## amorphous Al2O3 with 7.2 OH per nm², reaction O-H* + AlMe2(OiPr) → O-AlMe2* + iPrOH (AlMe2(OiPr) = isopropoxodimethylaluminium) at a full inhibitor layer of acetylacetone (enol) (bound by Hacac + OH* → C5H7O2* + H2O; 3.6 per nm²), less one molecule per cell,, 1.11 nm² cell, gas at 10 Pa
transition-state theory on rev-vdW-DF2//r2SCAN+rVV10 results
remark: not checked against measurements; from a constrained structure, not a true saddle; one patch of a glass that a learned potential made; the slab has a lower form; with estimated vibrations
Arrhenius parameter Ea for the rate constant from the adsorbed state at 250 °C: 0.44 eV
lg(k/s⁻¹) for the reaction starting from the adsorbed state, 250 °C: 9.7
log10 of the reaction probability at 250 °C: -1.9

## a-InGaZnO (In:Ga:Zn = 1:3:2), O atom (neighbours Ga at 1.85 Å (which has 4 O), Ga at 1.89 Å (4 O), Zn at 1.98 Å (4 O)), quenched sample no. 1, free of defects, convolved with a 1 eV broadening function, energies calibrated on the observed peak of ZnO
r2SCAN with half a core hole results
remark: not checked against measurements; a learned potential made the glass
O K-edge XANES peak height (absolute cross section, peak 1 of 2): 1.43 Mb
O K-edge absorption cross section at the 2nd of 2 peaks: 0.77 Mb

## a single Mo adatom at a B step (with a triangular microfacet) of Ru(0001)
transition-state theory on r2SCAN+rVV10 with PBEsol's prefactor results
remark: this method missed its lab check on barriers; the slab's magnetism may be an artefact
hopping rate per path along the step edge, at its foot, at 25 °C: 0.69 s⁻¹
hopping rate per path along the step edge, at its foot, at 100 °C: 220 s⁻¹
hopping rate per path along the step edge, at its foot, at 250 °C: 160000 s⁻¹
hopping rate per path along the step edge, at its foot, at 400 °C: 6.4e+06 s⁻¹

## a-InGaZnO (In:Ga:Zn = 4:2:3), In atom (neighbours O at 2.05, 2.05, 2.06 and 2.16 Å; nearest metal Zn at 3.24 Å; 3.5 Å from the defect) at an O vacancy (charge +2; the missing O was bonded to 2 In, 1 Ga and 1 Zn; nearest metals Zn at 2.0 Å, In at 2.2 Å, Ga at 2.3 Å, In at 2.6 Å and Zn at 3.1 Å)
r2SCAN ΔSCF results
remark: not checked against measurements; a learned potential made the glass; without the cell's charged background, about 0.2 eV higher per unit of positive charge
In 3d chemical shift in binding energy, referenced to the average of all In sites in the defect-free film: 0.69 eV

## gaseous SbMe2(NCO), name: (isocyanato)dimethylantimony
r2SCAN-D4//ωB97X-D3(BJ) results
remark: not checked against measurements
vertical ionisation energy (VIE): 8.75 eV
first adiabatic ionization energy: 8.41 eV
adiabatic electron affinity: 0.56 eV
first VDE of the corresponding monoanion: 1.99 eV

## Si40O40N18C10H14 model of amorphous SiOCN with 11 at.% hydrogen, one CH4 molecule, at one cell's bottleneck, in a ring of 9 Si, 2 C, 4 N and 3 O atoms, centred 1.66 Å from the nearest atom of the undisturbed glass, closest contact H to H 1.79 Å
r2SCAN+rVV10 results
remark: not checked against measurements; the glass is a bond-switching model
percolation barrier for permeation through the glass, measured from the free gas: 1.50 eV
diffusion barrier (highest point on the lowest-barrier path through the glass, relative to the lowest-energy site): 1.87 eV
ZPE correction to the permeation barrier: 0.13 eV

## amorphous In-Ga-Zn oxide (In:Ga:Zn = 1:1:4), Zn atom (bonded to 4 O; to 3 O without the defect; 3.13 Å from the defect) at an O vacancy holding two H (charge +2; as one H on metal and a hydroxyl; the missing O was bonded to 1 In and 3 Zn; nearest metals Zn at 1.9 Å, Zn at 2.0 Å, Zn at 2.4 Å, In at 2.6 Å and Ga at 3.1 Å)
DFT-r2SCAN results
remark: not checked against measurements; a learned potential made the glass; without the cell's charged background, about 0.2 eV higher per unit of positive charge; with the core hole its sign may differ
Zn 1s binding energy shift without final-state effects, relative to the Zn average in the defect-free film: 0.56 eV
Zn 1s BE shift (initial state only, same atom, defective minus pristine): -0.32 eV

## substitutional F on the O site in amorphous In-Ga-O (In:Ga = 2:1), per-site values, averaged
DFT-HSE06 results
remark: a learned potential made the glass; not checked against measurements; some of its traps are shallow in r2SCAN, and may ionise in a larger cell
(1+/1−) transition level below the conduction band: -1.15 eV

## substitutional W on the Al site at the Σ5(310)[001] symmetric tilt grain boundary of CsCl-type NiAl, 3.86 solutes per nm² of boundary
LAK + Landauer transport results
remark: the same calculation in r2SCAN missed its lab check on pure metals' clean boundaries; the solute changed the boundary's structure; may not be converged
ΔRA relative to the clean boundary: 0.351 fΩ m²
area-specific resistance: 0.946 fΩ m²
mean electron reflectivity: 48.6 %
Landauer conductance divided by cross-sectional area: 0.5133 ×10¹⁵ S/m²

## Ta-doped 2H-MoSe2 (P63/mmc) with 3.12% of Mo sites substituted (5.0×10²⁰ cm⁻³), bulk layered structure, periodically repeated neutral impurities, r2SCAN+rVV10 lattice of the pure host, spin-orbit coupling not included
TASK on r2SCAN+rVV10 geometries results
remark: the same calculation in HSE06 missed its lab check; the sampled k-points may miss some valleys
m*h,opt: 0.983 m₀
bare plasma energy: 0.841 eV

## an isolated pair of neutral Ca and V atoms, lowest electronic state found, relative to the separate atoms
scalar-relativistic Hartree-Fock results
remark: not checked against measurements
interaction potential at an internuclear distance of 1.1 Å: 55.87 eV
interaction potential at an internuclear distance of 1.2 Å: 38.52 eV
interaction potential at an internuclear distance of 1.3 Å: 26.91 eV
interaction potential at an internuclear distance of 1.4 Å: 19.04 eV
interaction potential at an internuclear distance of 1.5 Å: 13.69 eV
interaction potential at an internuclear distance of 1.6 Å: 10.08 eV

## one Ir atom on free-standing single-layer h-BN with a one-ring hole of six atoms, mono-H-terminated at its 6 rim atoms, adatom binding site, substrate supercell of 72 atoms
r2SCAN+rVV10 results
highest occupied eigenvalue aligned to the electrostatic vacuum potential on the atom's side: -4.84 eV
LUMO energy relative to the vacuum level on the atom's side: -3.82 eV

## InAl7N8 (Cm), P_N center, alloy with ordered site occupancy, 2a crystallographic site with 4 adjacent aluminum atoms, 1.94 Å away on average, μi set to the energy per atom of each pure element
DFT-HSE06 results
remark: not checked against measurements
midgap formation energy: 2.81 eV
defect charge state q (EF at midgap): 0.00 e
formation energy at the VBM for charge state +2: 1.51 eV
formation energy at the VBM for charge state +1: 2.01 eV
formation energy at the VBM for charge state 0: 2.81 eV

## CsCl-type ZrZn
RPBE//rev-vdW-DF2 results
remark: not checked against measurements
Gibbs energy of formation, harmonic approximation, 200 °C: -0.249 eV/atom
Gibbs energy of formation, harmonic approximation, 300 °C: -0.244 eV/atom
Gibbs energy of formation, harmonic approximation, 400 °C: -0.239 eV/atom

## zinc-blende SiGe (F-43m), Pt on Si's site, an ordered alloy, net spin 1 μB at charge +1 and 2 μB at charge 0
DFT-HSE06 results
remark: the same atoms are lower as another defect; the spin is unsure; such energies were too low in their lab check
vertical transition energy for radiative electron capture, initial charge state +1: 0.64 eV
Franck-Condon photoionization energy for electron release from charge 0: 0.86 eV
vertical emission energy for radiative hole capture at charge state 0: 0.23 eV
vertical photoionization energy for hole emission from charge state +1: 0.45 eV

## a-InGaZnO4 model prepared by cooling at 270 K/ps, O atom (neighbours Ga at 1.87 Å (which has 4 O), Zn at 2.04 Å (3 O), Zn at 2.06 Å (4 O), In at 2.18 Å (6 O); 2.69 Å from the defect) at interstitial H (charge -1; as H on metal; nearest metals Zn at 1.6 Å, Zn at 2.0 Å, In at 2.7 Å, Ga at 2.8 Å and Zn at 3.1 Å)
DFT-r2SCAN results
remark: such values missed their lab check; a learned potential made the glass; usually not the lowest form at this charge; includes a lasting rearrangement of the glass
¹⁷O quadrupolar coupling constant C_Q: 3.45 MHz
quadrupole asymmetry parameter η: 0.50

## W(110) (clean surface), reaction HfCp(NMe2)3 → Hf(NMe2)3* + C5H5* (HfCp(NMe2)3 = (cyclopentadienyl)tris(dimethylamido)hafnium), cell footprint 1.13 nm²
r2SCAN+rVV10 results
remark: this method missed its lab check on barriers; a higher saddle may lie on the way; crowded by its periodic images; the saddle may be that of another motion
ΔE‡ relative to the separated reactants: -2.76 eV

## gaseous SnCl3, name: tin trichloride
ωB97X-D3(BJ) results
harmonic vibrational frequency of mode 1 of 6 (ascending order): 100 1/cm
harmonic vibrational frequency of mode 2 of 6 (ascending order): 101 1/cm
harmonic vibrational frequency of mode 3 of 6 (ascending order): 125 1/cm
harmonic vibrational frequency of mode 4 of 6 (ascending order): 366 1/cm
harmonic vibrational frequency of mode 5 of 6 (ascending order): 386 1/cm
harmonic vibrational frequency of mode 6 of 6 (ascending order): 386 1/cm

## La on Al's site in a stack of amorphous Al2O3 between Ru(0001) electrodes, 2.8 Å from the electrode's outer plane at interface 1, at a site bonded to 3 O + 2 Ru, 10.5×10¹³ per cm²
DFT-r2SCAN results
remark: one site in one model; the defect moves or rebonds away from this site; includes another atom's leaving its site; another form of the defect shifts it differently; only its sign was checked against measurements
ΔΦe, positive for increasing effective work function: -0.01 eV

## dissociative attachment process e + CoO2 → O⁻ + CoO in the gas phase
ωB97M-V//ωB97X-D3(BJ) results
remark: not checked against measurements; a ground state's spin is unsure; spin-contaminated
0 K thermochemical threshold energy: 1.85 eV

## H2O2 + SiHF2(OH) → H2O + SiF2(OH)2 (in water), undissociated solutes at 1 mol L⁻¹ in pure water, no explicit solvent molecules
ωB97M-V/C-PCM//B3LYP-D4 results
remark: checked against only a few measurements
reaction Gibbs energy ΔrG at 25 °C: -441.3 kJ mol⁻¹

## cubic indium monophosphide (F-43m), Ar_i center, each chemical potential set to the energy per atom of the pure element
rev-vdW-DF2 with HSE06 band edges results
remark: a lower state may be missing; not checked against measurements
midgap formation energy: 3.65 eV
defect charge state q (EF at midgap): 0.00 e

## gas-phase reaction Ti(OEt)4 + HF → TiF(OEt)3 + EtOH
ωB97M-V//PBE0-D3(BJ) results
remark: not checked against measurements
molar enthalpy of reaction, Δ_rH_m, at 298 K: -48.5 kJ mol⁻¹
ΔG (298 K, 1 bar): -53 kJ mol⁻¹
ΔG (500 K, 1 bar): -59 kJ mol⁻¹
ΔG (700 K, 1 bar): -65 kJ mol⁻¹

## Sn_5 on clean Si(100)-p(2×2) with buckled dimers, putative global minimum, unreacted with the surface
r2SCAN+rVV10 results
remark: this method missed its lab check; the flat form isn't level
cohesive energy per atom of the adsorbed cluster, including its bonding to the surface, vs. free atoms (positive = bound): 3.85 eV
E_frag (3 + 2 atoms, fragments adsorbed): 0.19 eV